Computed values

Compound; Symmetry; Case; Functional; Remark; Result
HfTiSe3Te; Pm; neutral missing hafnium atom, relative to the pure elements, supercell of 24 atoms; HSE06+D3(BJ); doubtful: it includes the strain energy of another functional's geometry; defect formation energy 6.82 eV
CsScS2; R3m; -; HISS; -; computed Eg (direct) 3.809 eV
cubic barium silicide(001); -; t_film = 5.0 Å; DFT (PBEsol); -; specific surface energy 0.79 J/m2
PuCoC2; Amm2; (010) surface, 11.2 Å film; rVV10; doubtful; "mean density of states in a window of roughly ±0.2 eV centred on EF 1.468 states/eV per atom; spin polarization near EF 89.78 %; maximum local spin moment 4.790 μ_B"